Computed values

* HfO2(001) (monoclinic, aminated, 3.8 bridging NH2 + 3.8 bridging OH per nm²), Xe atom (no bond to the surface) of reacted XeF2 (split into Xe (with no bond to the surface) and 2 × F (on Hf)), coverage 0.95 per nm²: HSE06 ΔSCF on r2SCAN+rVV10 geometries (remark: its lab check passed, but had no case like this; the surface is metastable, as it has a lower form; other products may be lower) Xe 3d5/2 BE (vs. E_vac of the adsorbate-free surface, one-point calibration to experiment) 674.94 eV